clean Si(100)-p(2×2) with buckled dimers, band of the symmetric Si-C stretch of CH3 bonded to Si (one mode per cell) at the reacting site after the step SiMe3(NMe2) → SiMe3* + NMe2*, in-plane cell area of 1.2 nm² by PBEsol (remark: not checked against measurements; the product may have lower forms; rough, from few k-points) → IR band intensity per simulation cell (sum over both field directions parallel to the surface) 22 km/mol
alpha-cristobalite SiO2 (101) surface carrying 4.9 × 10¹⁴ single silanols/cm², band of the antisymmetric Hf-Cl stretch of Cl bonded to Hf (the higher in wavenumber of 2 such; one mode per cell) at the reacting site after the step Hf-O-H* + HfCl4 → Hf-O-HfCl3* + HCl (earlier: HfCl4 binds at O-H and loses Cl as HCl, then H2O replaces the grafted group's Cl with OH, releasing HCl (three times)), in-plane cell area of 1.6 nm² by PBEsol (remark: not checked against measurements; the product may have lower forms; less sure, as it couples to atoms that were held; rough, from few k-points) → IR band intensity per simulation cell (sum over both field directions parallel to the surface) 6.2 km/mol